Computed values

| compound | symmetry | method | remark | calculated bandgap energy [eV] |
|---|---|---|---|---|
| Sc2TaNbSe8 | C2 | HSE06 hybrid DFT | doubtful | 0.29 |